{"formula": "TaWGe2", "sg": "R-3m, rhombohedral", "xc": "DFT-PBE", "density [g/cm³]": 11.99, "mean nearest-neighbour (NN) spacing [Å]": 2.592, "length of lattice vector a [Å]": 3.698, "c lattice constant [Å]": 17.89, "average distance from the Ge site to its 6 nearest neighbors [Å]": 2.605}
{"formula": "zincblende ZnTe", "case": "under biaxial strain of +2.25% in the (001) plane", "lab value": "unstrained ZnTe (zincblende, F-43m): density 5.636 g/cm³", "xc": "DFT-PBEsol", "density [g/cm³]": 5.631, "mean nearest-neighbour (NN) spacing [Å]": 2.645, "shortest Zn–X distance (X in the first shell) [Å]": 2.645, "longest Zn bond length in the first coordination shell [Å]": 2.645, "strain component in the direction normal to (001) [%]": -2.573}
{"formula": "IrSeTe", "sg": "Pmn2_1, orthorhombic", "xc": "DFT-PBE", "density [g/cm³]": 9.899, "mean nearest-neighbour (NN) spacing [Å]": 2.582, "length of lattice vector a [Å]": 4.007, "unit-cell edge length b [Å]": 5.327, "c lattice constant [Å]": 6.267, "average distance from the Ir site to its 6 nearest neighbors [Å]": 2.610}
{"formula": "Al2PSb", "sg": "P3m1", "xc": "DFT-PBEsol", "density [g/cm³]": 3.490, "mean nearest-neighbour (NN) spacing [Å]": 2.452, "length of lattice vector a [Å]": 4.095, "c lattice constant [Å]": 6.773, "average distance from the Al site to its 4 nearest neighbors [Å]": 2.524}
{"formula": "hexagonal FeSe", "sg": "P6_3/mmc, hexagonal", "lab value": "density 6.7 g/cm³ (hexagonal, 298 K)", "xc": "DFT-PBE", "remark": "doubtful", "density [g/cm³]": 6.988, "mean nearest-neighbour (NN) spacing [Å]": 2.530, "average distance from the Fe site to its 8 nearest neighbors [Å]": 2.538}
{"formula": "Pd2GeSi", "sg": "P4/mmm", "xc": "DFT-PBEsol", "density [g/cm³]": 8.819, "mean nearest-neighbour (NN) spacing [Å]": 2.613, "length of lattice vector a [Å]": 2.974, "c lattice constant [Å]": 6.674, "average distance from the Pd site to its 14 nearest neighbors [Å]": 2.865}
{"formula": "Sr3HfSn2O9", "sg": "P4/mmm, tetragonal", "xc": "DFT-PBE", "density [g/cm³]": 6.508, "mean nearest-neighbour (NN) spacing [Å]": 2.226, "length of lattice vector a [Å]": 4.128, "c lattice constant [Å]": 12.32, "average distance from the Sn site to its 6 nearest neighbors [Å]": 2.059}
{"formula": "KBiO2", "sg": "R-3m, rhombohedral", "xc": "DFT-PBEsol", "density [g/cm³]": 6.765, "mean nearest-neighbour (NN) spacing [Å]": 2.510, "length of lattice vector a [Å]": 3.575, "c lattice constant [Å]": 18.64, "average distance from the K site to its 6 nearest neighbors [Å]": 2.757}
{"formula": "ordered AlP0.25As0.75", "sg": "Cm, monoclinic", "xc": "DFT-r2SCAN", "density [g/cm³]": 3.393, "mean nearest-neighbour (NN) spacing [Å]": 2.416, "length of lattice vector a [Å]": 14.75, "unit-cell edge length b [Å]": 3.969, "c lattice constant [Å]": 6.872, "conventional unit cell angle β [degrees]": 117.8}
{"formula": "InSe", "sg": "Pnnm", "lab value": "InSe (phase not stated): density 5.55 g/cm³", "xc": "DFT-PBE", "density [g/cm³]": 5.589, "mean nearest-neighbour (NN) spacing [Å]": 2.675, "length of lattice vector a [Å]": 4.948, "unit-cell edge length b [Å]": 11.12, "c lattice constant [Å]": 4.186, "average distance from the Se site to its 3 nearest neighbors [Å]": 2.704}
{"formula": "W3VSe2Te6", "sg": "Pm, monoclinic", "xc": "PBE+D3(BJ)", "density [g/cm³]": 9.105, "mean nearest-neighbour (NN) spacing [Å]": 2.630, "length of lattice vector a [Å]": 6.270, "unit-cell edge length b [Å]": 3.412, "c lattice constant [Å]": 13.01, "conventional unit cell angle β [degrees]": 90.22}
{"formula": "ordered Rb0.5K0.5PbCl3", "sg": "P4/mmm, tetragonal", "xc": "DFT (LDA)", "density [g/cm³]": 3.761, "mean nearest-neighbour (NN) spacing [Å]": 2.972, "length of lattice vector a [Å]": 5.490, "c lattice constant [Å]": 11.01, "average distance from the K site to its 12 nearest neighbors [Å]": 3.871}